First-principles data

[a mean-field microkinetic model on RPBE//rev-vdW-DF2 (worse than guessing on published processes)] thermal ALD of IrSi on Si-terminated IrSi(011) (b < a < c) using Ir(Me-amd)(CO)2 followed by SiH2I2, doses: 10 Pa for 2 s then 100 Pa for 10 s, with 5 s purges, Me-amd: N,N'-dimethylacetamidinate (remark: this model missed its lab check; growth from the precursor alone may be false; the precursor already loosens a ligand as it lands; the model has no sink for the precursor's carbon, so any that stays limits growth; some by-products' volatility is assumed; no growth of IrSi; that may be false, as this functional puts deposition too far uphill; not yet steady): net Ir loading per cycle at T = 200 °C = 0.00 atoms/nm², net Si loading per cycle at T = 200 °C = 0.026 atoms/nm²
[r2SCAN+rVV10] a shorted capacitor of wurtzite AlN (0001) between Hf-ended HfN(111) electrodes, 8 cation planes thick, rock-salt HfN strained to fit the film, abrupt single-domain model, planes counted from the interface that the polarization points away from (remark: not checked against measurements): LDOS at E_F (cation plane 1) = 0.012 per eV per cation, LDOS at E_F (cation plane 2) = 0.0012 per eV per cation, LDOS at E_F (cation plane 3) = 8.5e-05 per eV per cation, LDOS at E_F (cation plane 4) = 1.4e-05 per eV per cation, LDOS at E_F (cation plane 5) = 5.3e-05 per eV per cation, LDOS at E_F (cation plane 6) = 0.00050 per eV per cation
[r²SCAN] an O vacancy with added H near the interface of amorphous HfO2 on amorphous SiO2, 1.2 Å into the amorphous HfO2 from interface 1 (remark: one site in one model; the passivant doesn't stay bonded at the defect; this method missed its lab check): bond length O-H (q = +3) = 0.973 Å, harmonic O-H stretch frequency at charge +3 = 3659 cm⁻¹, anharmonic O-H stretch wavenumber, charge state +3 = 3488 cm⁻¹, harmonic O-D bond-stretching wavenumber, charge state q = +3 = 2664 cm⁻¹, anharmonically corrected O-D stretch wavenumber for charge state +3 = 2573 cm⁻¹
[rev-vdW-DF2] CF3COOH adsorbed on the clean Mo(110) surface, not dissociated, surface concentration 0.89E14 cm-2: d_min(C_ads-Mo_surf) = 2.22 Å